1. Y2IrSi2 in P4/mbm, (100) surface, 6.4 Å film: SevenNet-0 (machine-learned potential) surface energy per unit area 1.08 J m-2
2. BaNb₄O₆ in P4/mmm, no. 123, strontium at the barium position, substituted fraction x = 1/4: GGA-PBEsol energy of substitution 0.32 eV
3. Ti₂TaSi₆(001) surface in C222, no. 21, 19.6-Å-thick slab: optB86b-vdW E_vac − E_F 4.02 eV
4. Ti₂Co₂NiSi₄ in P3̄m1, no. 164: GGA-PBEsol electronic DOS in a window of about ±0.4 eV centered on the Fermi energy 0.452 states/eV per atom, isotropic shear modulus μ (Hill approximation) 74.48 GPa, modulus of elasticity (Hill average) 195.3 GPa, single-crystal elastic constant C11 260.3 GPa, single-crystal elastic constant C12 150.3 GPa, single-crystal elastic constant C13 108.4 GPa
5. CdO(0001) surface in P6₃/mmc, no. 194, 7.1-Å-thick slab: PET-OMat-S (machine-learned potential) surface energy per unit area 0.45 J m-2; vs experimental value: CdO (Fm-3m): mean surface energy 0.5 J/m² (rough surface enthalpy from heat of dissolution of powder, heat of solution calorimetry)
6. MgZrPd₂, slab model of the (110) surface, around 9 angstroms thick, outermost magnesium swapped out for gallium: DFT-LDA E_vac − E_F 4.01 eV
7. V₂PdAgS₄ in P3̄m1, no. 164, neutral palladium-on-silver antisite, cell size N_atoms = 32: WC electronic DOS in a window of about ±0.4 eV centered on the Fermi energy 0.500 states/eV per atom
8. Hf₅Ga(010) surface in Cmmm, no. 65, 19.6-Å-thick slab: HSE electronic DOS in a window of about ±0.2 eV centered on the Fermi energy 1.016 states/eV per atom